Within LAK on r2SCAN geometries, a Zn atom (bonded to 5 O; 3.95 Å from the defect) at interstitial H (charge -1; as a hydroxyl; nearest metals Ga at 2.7 Å, In at 2.8 Å, In at 2.8 Å, Zn at 2.9 Å and In at 2.9 Å) in InGaZnO4 in the amorphous phase (remark: such values missed their lab check; a learned potential made the glass; it may ionize in a larger cell; metals trap two of the electrons, and in HSE06 such forms are almost never as stable as charge +1) is found to have a zinc-67 quadrupolar coupling C_Q of 20.6 MHz. A Zn atom (bonded to 4 O and 1 H; to 4 O without the defect; 1.71 Å from the defect) at interstitial H (charge -1; as H on metal; nearest metals Zn at 1.6 Å, Zn at 1.7 Å, Ga at 2.3 Å, Zn at 2.8 Å and In at 3.1 Å) in amorphous multicomponent oxide with In, Ga and Zn cations in a mole ratio of 1:3:6 was studied in r2SCAN (remark: such values missed their lab check; a learned potential made the glass; usually not the lowest form at this charge), where its zinc-67 quadrupolar coupling C_Q equals -19.4 MHz and its ηQ equals 0.64.